At the WC level, MgPb2S2Se in P-3m1 shows a calculated widest gap near the Fermi level of 0.242 eV and a calculated gap between filled and empty levels of 0.242 eV. According to DFT (r2SCAN), a (1 0 0) slab of Hf2Nb3TiC6 in C2/m (14.3 Å film) has a work function of 3.5 eV. At the hybrid DFT (HSE06) level, As replacing O in beryllium oxide in P4_2/mnm (1 in 16) shows a lattice constant a of 4.708 Å, a lattice constant c of 2.757 Å, a mean distance from the doped site to its 4 nearest neighbours of 2.052 Å and a change in volume per atom of 7.913 %. At the PBEsol+DMFT level, a neutral Al-on-Mn antisite (next to 4 Fe and 4 Mn) in Mn2FeAl in F-43m (32-atom cell) shows a largest lasting moment of a d shell in the paramagnet of 3.193 μB and a largest instantaneous moment of a d shell of 3.446 μB. At the SevenNet-l3i5+D3(BJ) (machine-learned potential) level, Cs2PdSe2 in Immm shows a shear modulus (Hill average) of 10.38 GPa, a Young's modulus (Hill average) of 27.65 GPa, a Poisson's ratio (Hill average) of 0.331, a longitudinal speed of sound in a polycrystal of 2.742 km/s, a transverse speed of sound in a polycrystal of 1.377 km/s and an elastic Debye temperature of 144.6 K. At the PET-OMAD-S (machine-learned potential) level, a (10-11) slab of molybdenum(III) oxide in R-3c (9.7 Å film) shows a surface energy of 2.1 J/m². According to vdW-DF2, a (1 1 0) slab of Tl2Pd3Se4 in Fmmm (10.8 Å film) (remark: doubtful: it includes the strain energy of another functional's geometry) has a surface energy of 0.6 J/m². At the DFT (r2SCAN) level, Cd substituting for Al in W3Al in Pm-3n (1 in 8) shows a density of states within about 0.4 eV of the Fermi level of 0.358 states/eV per atom.